crystal & symmetry & functional & V/N [Å^3/atom] \\
\hline
CaPdO3 & P6322 & SevenNet-l3i5 (machine-learned potential) & 14.2 \\